RbSnAs (space group R3m) | WC | hole mass (harmonic mean over directions) 0.216 m_e
InGaAl₂P₂Sb₂ (space group P2) | revTPSS | hole mass (harmonic mean over directions) 0.204 m_e
SnGe₂O₆ (space group P-31m) | TASK (remark: doubtful) | hole mass (harmonic mean over directions) 4.105 m_e
LaBiO₂I₂ (space group P4mm) | r²SCAN+D3(BJ) | hole mass (harmonic mean over directions) 0.723 m_e
PbSn₄Te₅ (space group R-3m) | r2SCAN (remark: doubtful) | hole mass (harmonic mean over directions) 0.045 m_e
HgZnSe2 (space group Pna21) | HSE06 | hole mass (harmonic mean over directions) 0.215 m_e
SrPtSO6 (space group P312) | r2SCAN | hole mass (harmonic mean over directions) 3.446 m_e
MgTiRhAl (space group F-43m) | MS1 | hole mass (harmonic mean over directions) 0.926 m_e
Na6S2Se (space group I4/mmm) | PBEsol (remark: doubtful) | hole mass (harmonic mean over directions) 0.944 m_e
CaHgI₂ (space group R-3m) | PBEsol | hole mass (harmonic mean over directions) 0.535 m_e | shear modulus (Hill average) 5.06 GPa | Young's modulus (Hill average) 12.58 GPa | elastic constant C11 20.66 GPa | elastic constant C12 5.15 GPa
SrGe₂Cl₆ (space group C2/m) | SCAN+rVV10 (remark: doubtful) | hole mass (harmonic mean over directions) 2.447 m_e
In3AlSb2As2 (space group C2) | r2SCAN | hole mass (harmonic mean over directions) 0.085 m_e